DFT results

Formula & Symmetry & System & Theory & Linear CTE at 300 K (MD, DFT-corrected potential) [10⁻⁶/K] \\
\hline
In$_2$Lu$_2$SeTe$_3$ & R3m, #160 & temperature: 1200 & PET-MAD corrected by r2SCAN, by classical dynamics at 300 K & 24.5 \\